Computed values

formula	space group	theory	net magnetic moment μ [μB/atom]
orthorhombic molybdenum(II) iodide	Cmce	r2SCANh	0.00